| Compound | Symmetry | System | Theory | Remark | Result |
|---|---|---|---|---|---|
| slab model of the antipolar orthorhombic Pbca Hf0.5Zr0.5O2 (001) surface (free-standing, 5 cation layers) | - | Miller indices referred to a 10.0 × 5.2 × 5.1 Å cell, alternating Hf and Zr planes, clean surface | r²SCAN on r²SCAN+rVV10 geometries | not checked against measurements; it may have no barrier to the lower form; only metastable | specific surface energy (mean of both faces) 1.88 J/m²; relative energy ΔE referenced to monoclinic P21/c bulk 658.1 meV per cation; absolute electrostatic potential energy difference between the vacuum regions on either side of the slab 0.00 eV |
| otherwise H-terminated Si(001)-2×1 | - | band of the symmetric Ge-H stretch of GeH3 bonded to Si (one mode per cell) at the reacting site after the step Ge2H6(g) → GeH3* + GeH3* (at the two atoms of one dimer (bare Si and bare Ge)), lateral cell size 2.4 nm² | r²SCAN+rVV10 | the product may have lower forms | vibrational frequency in the harmonic approximation 2117 cm^-1; 0→1 transition wavenumber (Morse oscillator estimate) 2039 cm^-1; harmonic frequency of the deuterated isotopologue (D replacing H) 1500 cm^-1 |
| reaction of Si(OCH3)4 with PH3 to form CH3OSi(OCH3)(PH2)OCH3 and CH3OH in the gas phase | - | - | transition-state theory with Eckart tunneling on ωB97M-V//ωB97X-D3(BJ) | this method missed its lab check on rates | log10 of the fraction of collisions leading to reaction at 100 °C (high-pressure limit) -34.3; log10 of the fraction of collisions leading to reaction at 200 °C (high-pressure limit) -28.0; log10 of the fraction of collisions leading to reaction at 300 °C (high-pressure limit) -23.8; log10 of the fraction of collisions leading to reaction at 400 °C (high-pressure limit) -20.8 |
| reaction of Si(CH3)4 with CH3CH2OH to form Si(CH3)3(OCH2CH3) and CH4 in the gas phase | - | - | PBE0-D3(BJ)//ωB97X-D3(BJ) | - | enthalpy of reaction at 298 K -102.3 kJ/mol |
| reconstructed OH-terminated amorphous SiO2 surface with 4.1 HF/nm² added | - | recoil ejection of H2O from the surface, 0 K, 1.45 nm² cell, kick of H2O as one unit along the outward surface normal, not covalently bound, H outermost | PBEsol on r²SCAN geometries | not checked against measurements; a learned potential made the glass | unrelaxed binding energy of H2O (cost of removal as a neutral unit, all atoms fixed) 0.85 eV |
| germanium (100) surface in the 2×1 reconstruction with one hydrogen atom at each end of every dimer | - | etch step (*Ge)Ge(OH)3 + HF(g) → *GeH + GeF(OH)3(g) (HF breaking the last Ge-Ge back bond; once the site has reacted with 2 H2O), periodic slab with a lateral area of 1.28 nm² | rev-vdW-DF2//r²SCAN+rVV10 | not checked against measurements | adsorption energy of the pre-reaction complex (negative if exothermic) -0.56 eV |
| β-Ga2O3 | #12 | gallium-site vacancy adjacent to nitrogen replacing oxygen, Ga site with 4 O neighbours at a mean 1.84 Å and O site with 3 Ga neighbours at a mean 1.87 Å, magnetic moment 2 μ_B at q = 0 and 1 μ_B at q = -1 | HSE06 | one charge is never the lowest (negative U); such values missed their lab check | structural relaxation energy of the q = 0 state from the atomic positions of the q = -1 state 1.57 eV; S (q = 0, from the q = -1 geometry) 57; accepting-mode phonon energy ħΩ for charge state 0, along the 0/-1 configuration coordinate 24 meV; structural relaxation energy of the q = -1 state from the atomic positions of the q = 0 state 1.63 eV; S (q = -1, from the q = 0 geometry) 51; accepting-mode phonon energy ħΩ for charge state -1, along the 0/-1 configuration coordinate 28 meV |
| ZnInGaO4 | R3m | Al on Zn's site, ordered model, charge +1 | r²SCAN + T-matrix | not checked against measurements; the defect's scattering is probably a little low; a charged defect's resonance can depend on the cell's size; the real, disordered material conducts heat much less well | f_res,min from the phonon scattering phase shifts, sharp or broad resonance 4.4 THz |
| bilayer with HfSe2 below and HfSSe above, AbC AcB stacking, HfSSe layered S-Hf-Se from the bottom | - | stacking listed bottom to top, anions in uppercase, layers strained to a common in-plane lattice constant | optB86b-vdW | not checked against measurements | potential step ΔV (upper minus lower vacuum) 33.7 mV; ω_shear (rigid layers) 11.8 cm^-1; layer-breathing mode (LBM) frequency for rigid layers 27.3 cm^-1 |
| amorphous gallium zinc oxide with an atomic Ga:Zn ratio of 2:1 | - | Ga atom (bonded to 4 O at 1.83 to 1.84 Å), pristine, quenched model 8 | r²SCAN with semicore states | such values missed their lab check; a learned potential made the glass | ⁷¹Ga quadrupole coupling C_Q (eQV_zz/h) -5.8 MHz |
| amorphous In-Ga-Zn oxide (In:Ga:Zn = 2:3:1) | - | O atom (bonded to 3 In and 1 Zn; 3.16 Å from the defect) at interstitial H (charge -1; as H on metal; nearest metals Ga at 1.6 Å, In at 2.0 Å, Zn at 3.0 Å, Ga at 3.1 Å and In at 3.5 Å) | r2SCAN | such values missed their lab check; a learned potential made the glass; usually not the lowest form at this charge; includes a lasting rearrangement of the glass | ¹⁷O quadrupolar coupling constant C_Q -1.48 MHz; asymmetry ηQ of the quadrupole coupling tensor 0.72 |
| F⁻ attack on B(OH)2–OSi(OH)3 with B–O bond rupture in water (molecular model of borosilicate glass) | - | with 1 more explicit water and 1 M etchant, adduct-forming associative path | PBE0-D3(BJ)/SMD//B3LYP-D4 | this method missed its lab check; the change with temperature is unreliable; with so few waters the barrier may be far off | lg(k/s⁻¹) per bond from Eyring theory at 80 °C and c(etchant) = 1 mol/L 0.8 |
| wet-etch step in which aqueous HF breaks the Sn-O bond of Sn(OH)3-OGa(OH)2(H2O) (cluster model of an IGZO- or ITO-type oxide of In, Ga, Zn or Sn) | - | plus 3 explicit H2O, etchant conc. 1 M, route beginning with attachment of the incoming group to the metal | LC-ωPBE-D3(BJ)/SMD//B3LYP-D4 | this method missed its lab check; the metal has fewer neighbors than in many solids, so may react far more easily than its film; the metal may hold too few waters; ωB97M-V's barriers on metals are below measured ones; forms with a further bridge, which can be much lower, were left out | Gibbs free energy barrier at 25 °C (largest rise from the reactants or any preceding minimum) 50.1 kJ/mol; lg(k/s⁻¹) per bond from Eyring theory at 25 °C and c(etchant) = 1 mol/L 4.0 |
| a Si dangling bond (backed by three Si) near the interface of HfO2 on Si(001) | - | 0.7 Å into the Si from interface 2, the lower (001) face of Si against HfO2, total charge 0, reaction: Si-H + H2O → Si-OH + H2 | HISS | one path at one site in one model; an end point may not be fully relaxed; not checked against measurements | initial state (IS) energy with the noninteracting neutral passivated defect and H2O gas molecule as the reference -0.57 eV |
| bare Ni(111) substrate | - | ordered monolayer of the carboxylic acid C7H5F9O2 (R-COOH → RCOO* + ½ H2, R = 1H,1H,2H,2H-perfluorohexyl), packing density 2.75 molecules/nm², 1 per supercell | BEEF-vdW on rev-vdW-DF2 geometries | not checked against measurements; uncertain by about 0.2 μB | FM slab spin moment difference, coated minus uncoated 0.1 μB per molecule |
| rearranged bare monoclinic ZrO2(001) after adsorption of 5.6 HBr/nm² | - | lateral cell area of 1.07 nm² | r²SCAN+rVV10 | a rebuilt layer, which a real surface needn't reach; from a provisional projection | average ICOHP of the H-O bonds for added H coordinated to 1 O -9.02 eV; ICOBI-derived mean bond order of H–O bonds formed by added H having 1 O in the first coordination shell 0.74 |
| reaction Hf(CH3O)(MeCp)2N* + H* → Hf(MeCp)2N* + CH3OH* on Hf/N-terminated HfN(100) | - | - | optB88-vdW//rev-vdW-DF2 | this method puts whole depositions too far uphill; an adsorbate's ring lies on the surface, and has nearly left its metal | ΔrE for separately adsorbed species 1.74 eV |
| amorphous indium gallium oxide with an atomic In:Ga ratio of 1:5 | - | O atom (bonded to 3 Ga; 3.04 Å from the defect) at an O vacancy (charge +2; the missing O was bonded to 4 Ga; nearest metals Ga at 2.1 Å, Ga at 2.3 Å, Ga at 2.4 Å, Ga at 2.7 Å and Ga at 3.1 Å) | HSE06 on r²SCAN geometries | such values missed their lab check; a learned potential made the glass; includes a lasting rearrangement of the glass | ¹⁷O quadrupolar coupling constant C_Q 5.54 MHz |
| gaseous AgMe | - | name: methylsilver | G0W0@ωB97X-D3(BJ)//ωB97X-D3(BJ) | not checked against measurements | ionisation energy of occupied level 1, counted from the highest, degenerate levels grouped 8.3 eV; ionisation energy of occupied level 2, counted from the highest, degenerate levels grouped 11.7 eV; ionisation energy of occupied level 3, counted from the highest, degenerate levels grouped 12.0 eV; ionisation energy of occupied level 4, counted from the highest, degenerate levels grouped 12.5 eV; ionisation energy of occupied level 5, counted from the highest, degenerate levels grouped 13.5 eV; ionisation energy of occupied level 6, counted from the highest, degenerate levels grouped 21.0 eV |
| the product complex of the gas-phase ligand exchange BH2CH3 + SiH4 → BH3 + SiH3CH3 | - | singlet | PW6B95-D3(BJ)//ωB97X-D3(BJ) | not checked against measurements | 298 K enthalpy referenced to the isolated reactants -42.5 kJ/mol |
| orthorhombic YSi | #63 | yttrium-site vacancy adjacent to carbon in an interstitial position, in a hole beside the vacant site | r2SCAN | probably only metastable against splitting into two defects | relaxation volume V_rel calculated with a supercell of 192 lattice sites 1.5 Å3; nearest defect atom–Si distance 1.95 Å; C–vacancy-centre distance 2.16 Å; Bader net charge of the carbon atom forming the defect -2.25 e |
| cubic ZnS (F-43m) with Cl on 1.56% of the S sites (4.0×10²⁰ cm⁻³) | - | periodic array of neutral dopants, at the undoped r2SCAN lattice, no spin-orbit coupling | TASK on r²SCAN geometries | the same calculation in HSE06 missed its lab check | Fermi energy measured from the top of the valence band 4.392 eV; increase in the optical absorption threshold energy 0.635 eV; optical (conductivity) effective mass of electrons 0.408 mₑ; intraband plasma frequency 1.16 eV |
| otherwise H-covered AlN(0001) | - | reaction AlCl3(g) + NH2* → NH(AlCl2)* + HCl(g) (exchange with a surface group; the two bonds swap partners) at a surface Al atom, H on three top atoms in four, a neighbouring Al bears H, 1.00 nm² cell | ωB97M-V//r²SCAN+rVV10 | not checked against measurements; the surface rearranged as it relaxed | net reaction energy including product desorption, from separated reactants to separated products -0.66 eV |
| MgO | - | palladium replacing magnesium, charge 0, spin 1, about Oh symmetry, nucleus: Mg with 6 O at 2.04 to 2.11 Å, 4.24 Å from the atom with the most spin, mean of 6 alike | HSE06 | - | magnesium-25 quadrupole coupling constant eQV_zz/h -2.50 MHz; asymmetry of the EFG tensor 0.00; spin density integrated over the atom's Voronoi cell 0.007 electrons; PAW-sphere s spin population of the atom 0.002 electrons; PAW-sphere p spin population of the atom 0.002 electrons; integrated d spin density inside the atomic PAW sphere 0.001 electrons |
| zinc-blende BP | #216 | nitrogen in an interstitial position, defect charge of +1 | HSE06 (partly with r²SCAN force constants) + T-matrix | not checked against measurements; from a small supercell, whose images affect the defect strongly | f_res,min from the phonon scattering phase shifts, sharp or broad resonance 6.1 THz |
| bare anatase-phase TiO2 (101) substrate | - | surface O atom (bonded to 3 Ti, and to Al of the adsorbate; 1.2 Å below the adsorbate-free surface's top heavy atom) beside the adsorbed product of the step AlMe2* → AlMe* + Me* (earlier: AlMe3 monomer dissociates at its bond to Me), 0.86 nm⁻² coverage | r²SCAN ΔSCF on r²SCAN+rVV10 geometries | its lab check passed, but had no case like this; the product may have lower forms | O 1s binding energy (referenced to the vacuum level of the adsorbate-free surface, calibrated to one measured line) 536.21 eV; O 1s chemical shift referenced to the substrate's own O 1s line 0.62 eV; initial-state component of the O 1s binding energy shift with respect to the substrate line 0.08 eV; final-state (screening) contribution to the O 1s binding energy shift from the substrate line 0.54 eV |
| cubic NiAl | #221 | vanadium atoms randomly occupying aluminum lattice sites, defect site fraction 11.8/100 overall, 24% on Al sites, spin-polarized with FM initial guess | LDA on PBEsol geometries | - | density of states at the Fermi level 0.69 states/(eV atom) |
| H_i in the interface region of HfO2 on In-terminated InAs(001) | - | 1.3 Å into the InAs from interface 1, the upper cation-terminated (001) face of InAs against HfO2, bonded to 1 O at charge +1, bonded to 1 O at charge -1 | HSE06 | one site in one model; the H stays a proton, with its electrons on the stack's own atoms; its depth differs with its charge | net spin magnetic moment in charge state -1 0.00 Bohr magnetons; H–O bond length, the shortest bond of the H atom, in charge state -1 0.982 Å; q_IAO(H), charge state -1 0.38 e |
| Ru(0001)-p(2×2)-O (θ = 1/4, hcp sites) | - | surface Ru atom (bonded to O and 9 Ru, and to Mo of the adsorbate; 1.3 Å below the adsorbate-free surface's top heavy atom) beside intact adsorbed Mo(NtBu)2(NMe2)2, 0.57 nm⁻² coverage | r²SCAN ΔSCF on r²SCAN+rVV10 geometries | its lab check passed, but had no case like this | Ru 3d5/2 binding energy (referenced to the Fermi level, calibrated to one measured line) 279.76 eV; Ru 3d5/2 chemical shift referenced to the substrate's own Ru 3d5/2 line -0.24 eV; initial-state component of the Ru 3d5/2 binding energy shift with respect to the substrate line -0.26 eV; final-state (screening) contribution to the Ru 3d5/2 binding energy shift from the substrate line 0.02 eV |
| non-crystalline In–Ga–Zn oxide with [In]:[Ga]:[Zn] = 5:1:6 | - | O atom (of those within 4 Å) whose 1s level changes most at an O vacancy (charge 0) | r²SCAN with a full core hole | such values missed their lab check; a learned potential made the glass; some sites may ionize in a larger cell; some sites include a lasting rearrangement of the glass | E_onset(defect) − E_onset(defect-free) for the O K edge of the same atom, averaged over the 3 sites bound to 1 Ga and 3 Zn -0.24 eV; O K-edge XAS onset shift versus the same atom in the defect-free cell, averaged over 3 sites with 2 In, 1 Ga and 1 Zn neighbours -0.30 eV; E_onset(defect) − E_onset(defect-free) for the O K edge of the same atom, averaged over the 5 sites bound to 1 In and 3 Zn -0.06 eV; mean O K-edge XAS centroid shift over 26 sites, relative to the same atom in the defect-free structure -0.01 eV; shift of the intensity-weighted mean energy of the oxygen K-edge absorption from the same atom's defect-free value, minimum over 26 sites -0.44 eV; shift in the center of gravity of the O K-edge absorption spectrum relative to the same atom in the defect-free structure, highest value among 26 sites 0.32 eV |
| product complex of the gas-phase ligand exchange Rh(acac)(cod) + AlH(CH3)2 → RhH(cod) + Al(acac)(CH3)2 | - | singlet; acac: acetylacetonate, cod: 1,5-cyclooctadiene | ωB97X-D3(BJ) | - | S − S(separated reactants) at 298 K and 1 bar -196.1 J/(mol K); length of the additional Rh-Al bond between the two reactants 2.39 Å; bond order (Mayer) of the additional Rh···Al bonding interaction between the reactants 0.55; length of the additional Rh-C bond between the two reactants 2.10 Å; bond order (Mayer) of the additional Rh···C bonding interaction between the reactants 0.74; Hirshfeld charge of the first reactant fragment 0.10 e |
| hexagonal MoP | #187 | gold diffusion via vacancies, P-site substitutional–vacancy pair, vacancy also on the P site | optB86b-vdW on r²SCAN geometries | the same calculation in r2SCAN missed its lab check | activation energy of diffusion at a fixed vacancy concentration 1.67 eV |